First-principles data

Within r²SCAN ΔSCF on r²SCAN+rVV10 geometries, a Cl atom (bonded to Ta; accepting an H bond from O; one of 3 alike) of intact adsorbed TaCl5 on OH-terminated amorphous HfO2 (6.7 OH nm⁻²) (adsorbed at an areal density of 0.84/nm²) (remark: its lab check passed, but had no case like this; one small patch, and a learned potential made the glass; a bond of the surface opens) is found to have a Cl 2p3/2 binding energy (referenced to the vacuum level of the adsorbate-free surface, calibrated to one measured line) of 202.99 eV. A free-standing 0.69 nm thick (100) film of NbAs [I41md] (4 atomic layers, with 2.4 H atoms/nm² adsorbed in an ordered layer on the top face, 300 K, current along [010]) was studied in PBEsol + non-self-consistent spin-orbit coupling on rescaled r²SCAN geometries (remark: not checked against measurements; a slightly lower magnetic state may exist; for the clean film: a slightly lower magnetic state may exist), where its ballistic conductance normalized to the clean-film value in the same crystallographic direction equals 0.801. Within hybrid DFT (HSE06), a Si vacancy with added 2 H near the interface of SiO2 on 4H-SiC(11-20) (depth 2.3 Å in 4H-SiC, interface 1) (remark: one site in one model; not checked against measurements) is found to have a binding energy (positive if bound) relative to 2 separate atoms of interstitial H 6.8 Å into the 4H-SiC (Fermi level at the CBM of 4H-SiC) of 6.11 eV. Within r²SCAN+rVV10, Mg/Mo co-doped tetragonal ZrO2 (P42/nmc) with 3.12% Mg and 3.12% Mo on the cation sites (zero external stress, random alloy modelled by one Zr30MgMoO64 SQS) (remark: not checked against measurements) is found to have an orientationally averaged ε∞ of 5.11. orthorhombic TiAs2 [Pnnm] (after r2SCAN structural relaxation, unit cell with c < a < b) was studied in r²SCAN + SOC, where its Fermi velocity averaged over the Fermi surface equals 3.55 ×10⁵ m/s. Within RPBE//rev-vdW-DF2, decomposition of adsorbed CHCHCCHCHC to adsorbed CHCCHCHC and adsorbed CH on the Ni(111) surface (remark: not checked against measurements) is found to have a surface reaction energy ΔE, each adsorbate in its own cell of -0.33 eV. Ru(dmbd)(CO)3 adsorbed on Ru/Si-terminated CsCl-type RuSi(110) (dmbd: 2,3-dimethylbutadiene) was studied in optB88-vdW//rev-vdW-DF2 (remark: the same calculation in rev-vdW-DF2 missed its lab check), where its adsorbate binding energy (negative = attractive) equals -0.89 eV and its formation energy w.r.t. Ru(s) + CH4(g) + H2O(g) + H2(g) equals 9.97 eV. an antiparallel bilayer of ZrSe2 sliding from AbC AcB to AbC BaC stacking (at -2% biaxial strain, sites lettered from the bottom, anions in capitals) was studied in DFT-LDA (remark: not checked against measurements; rough, as the gap is nearly or fully closed; the LDA lacks long-range dispersion), where its Eb equals 13.40 meV Å⁻². Within r²SCAN on r²SCAN+rVV10 geometries, one CO2 molecule in organosilicate glass (SiCOH) with two methyl groups to three Si (modelled as Si27C18O45H54) (at one cell's bottleneck, centred 1.68 Å from the nearest atom of the undisturbed glass, closest contact O to H 2.33 Å) (remark: not checked against measurements; the glass is a bond-switching model) is found to have a permeation activation energy EP (maximum along the most favorable pathway through the glass, measured from the free gas) of 0.32 eV and an overall diffusion barrier along the optimal minimum-energy path (MEP) through the glass, referenced to the lowest-energy site of 0.46 eV. a free-standing β-Ga2O3 (010) slab (C2/m phase) with 3 cation layers (Miller indices referred to a 12.2 × 3.0 × 5.8 Å cell, clean surface) was studied in r²SCAN+rVV10 (remark: not checked against measurements; the film left that phase as it relaxed, and what it became depends on the search), where its mean bond distance from surface O to its 2 nearest-neighbor cations equals 1.79 Å, its average Bader charge of surface O_2c equals -1.23 e, its mean bond distance from surface O to its 3 nearest-neighbor cations equals 1.92 Å, its average Bader charge of surface O_3c equals -1.28 e, its mean bond distance from surface O to its 4 nearest-neighbor cations equals 2.05 Å and its average Bader charge of surface O_4c equals -1.32 e. AlMeCl2 adsorbed on α-cristobalite SiO2(101) with 4.9 single silanols per nm² (non-dissociative adsorption, θ = 0.61 nm⁻²) was studied in r²SCAN+rVV10, where its slab deformation energy equals 0.44 eV, its deformation energy of the adsorbate equals 0.38 eV, its interaction term of the adsorption energy, with adsorbate and surface in their deformed geometries equals -2.44 eV and its Ec^nl contribution to E_ads equals -0.24 eV. Within ωB97M-V/SMD//B3LYP-D4, the aqueous-phase attack of the OH⁻ ion that cleaves the Si–N bond of Si(NH2)(OH)2-NH2 (a cluster representing silicon nitride) (with 3 extra explicit water molecules and 1 M etchant, via an associative route) (remark: this method missed its lab check; ωB97M-V's Si-N barriers are far below those from measured etch rates) is found to have a gas-phase ΔEel part of the activation Gibbs energy at 25 °C of -74.3 kJ/mol, a continuum solvation correction ΔΔG_solv to the free-energy barrier at 25 °C of 55.5 kJ/mol, a ΔZPE‡ at 25 °C of 12.6 kJ/mol, a ΔH_therm contribution to ΔG‡(25 °C) of -2.8 kJ/mol and a -TΔS term in the Gibbs free energy barrier at 25 °C of 57.1 kJ/mol. Within transition-state theory on rev-vdW-DF2//r²SCAN+rVV10, the reaction Ru(EtCp)2 → C14H17Ru* + H* (by C-H scission; Ru(EtCp)2 = bis(ethylcyclopentadienyl)ruthenium) at a full inhibitor layer of acetylacetone (enol) (bound by Hacac → C5H7O2* + ½ H2; 2.5 per nm²) on clean (0001) facet of Ru (10 Pa gas pressure, 1.57 nm² cell) (remark: not checked against measurements; assumes that the H is carried off; from a constrained structure, not a true saddle; the inhibitors move aside, over an unknown barrier; with estimated vibrations) is found to have a log10 of the net turnover frequency in s⁻¹ at 150 °C, neglecting competing reactions of -1.1, a log10 of the net turnover frequency in s⁻¹ at 250 °C, neglecting competing reactions of -1.2 and a log10 of the net turnover frequency in s⁻¹ at 350 °C, neglecting competing reactions of -1.3. Within DD-PBE0, interstitial O in amorphous In-Ga oxide (In:Ga = 1:5) (at a site where it rests at charge 0 as a peroxide ion, with O bonded to Ga at 1.94 Å, Ga at 1.95 Å, and O bonded to Ga at 1.94 Å, Fermi level at the conduction band minimum, against ½O2) (remark: a learned potential made the glass; not checked against measurements, and a related check on crystals missed; a single hole may be bound too weakly; one site in one model) is found to have a defect formation energy E^f[X^q] for q = -1 of -0.08 eV. Within ωB97X-D3(BJ), gaseous SiH(SH) (name: hydrido(sulfanyl)silicon) is found to have a zero-point energy of 0.471 eV. Within rev-vdW-DF2, Al(CH3CH(CH2)CH3)Cl adsorbed on Al-terminated γ-TiAl(110) is found to have a minimum adsorbate–surface Al–Ti distance of 2.67 Å, a minimum Al-Al bond length between adsorbate and surface of 2.85 Å, a minimum adsorbate–surface Cl–Al distance of 2.37 Å, a d_Al–C of the adsorbed species of 2.00 Å, a length of the longest C-C bond within the adsorbed species of 1.54 Å and a d_Al–Cl of the adsorbed species of 2.42 Å. the gas-phase dissociative ionization e⁻ + SiH3(hfac) → SiH2(hfac) + H⁺ + 2 e⁻ (hfac: hexafluoroacetylacetonato) was studied in ωB97M-V//ωB97X-D3(BJ) (remark: not checked against measurements), where its thermochemical threshold Eth(0 K) equals 15.14 eV. Within PBE0-D3(BJ)//ωB97X-D3(BJ), dissociative ionization of gas-phase SbH2Cl by electron impact to give SbHCl⁺ + H + 2e⁻ (remark: not checked against measurements) is found to have a thermochemical threshold Eth(0 K) of 11.11 eV. Within r²SCAN+rVV10, wurtzite-structure GaN with an overall cation-site Sc fraction of 16.7% and the dopants placed only in every other basal plane (supercell of Ga40Sc8N48, σij = 0 for all components) (remark: not checked against measurements) is found to have an open-circuit longitudinal sound velocity along the c axis of 7.71 km s⁻¹. Within ωB97X-D3(BJ), the exchange reaction TiCl4(g) + AlI3(g) → TiCl3I(g) + AlClI2(g) is found to have a d(Ti–I) of the new bond in the first product of 2.50 Å, a MBO(Ti–I) for the new bond in the first product of 1.30 and a Ti Hirshfeld charge (first product) of 0.36 e. a single Ru adatom on one layer of pseudomorphic Zn on Cu(111) was studied in r²SCAN+rVV10 (remark: functionals disagree on its spin; the added element's arrangement is assumed), where its nearest-neighbour distance to Zn at the saddle point for the most facile hop equals 2.41 Å, its adatom z coordinate at the saddle point of the easiest hop, with the clean surface's topmost atom at z = 0 equals 1.74 Å, its Bader charge at the transition state of the lowest-barrier hop equals -0.19 e and its magnitude of the adatom's Hirshfeld magnetic moment (spin only) at the easiest hop's transition state equals 1.86 Bohr magnetons. Bis(cyclopentadienyl)cobalt adsorbed on Cu2O(100) slab with 5.6 bridge-bonded OH per nm² (native Cu oxide model) (supercell area of 1.43 nm²) was studied in HSE06-D3(BJ)//r²SCAN+rVV10 (remark: not checked against measurements), where its energy of molecular adsorption, with negative values meaning bound equals -0.83 eV. Within DFT (r2SCAN), an O atom (bonded to 2 In and 2 Zn; 2.65 Å from the defect) at an O vacancy holding two H (charge +2; as one H on metal and a hydroxyl; the missing O was bonded to 1 In and 3 Zn; nearest metals Zn at 2.0 Å, Zn at 2.0 Å, In at 2.1 Å, Zn at 2.4 Å and Zn at 3.6 Å) in amorphous In-Ga-Zn oxide (In:Ga:Zn = 1:1:2) (remark: such values missed their lab check; a learned potential made the glass) is found to have a NQCC C_Q for ¹⁷O of 2.62 MHz and a quadrupolar asymmetry parameter ηQ of 0.60. Within r²SCAN+rVV10, a Cl atom (bonded to Al and 2 Ru of the surface) of reacted SiCl2 (split into ClSi (on Al and Ru) and Cl (on Al and Ru)) on bare, unpassivated (110) RuAl (adsorbed at an areal density of 1.00/nm²) (remark: other products may be lower) is found to have a Cl–Al(surf) bond length of 2.43 Å, a distance from Cl to the nearest surface Ru atom of 2.47 Å, a distance from Cl to the farthest surface Ru atom bonded to it of 2.48 Å and a perpendicular height above the outermost heavy atom of the adsorbate-free substrate of 1.9 Å.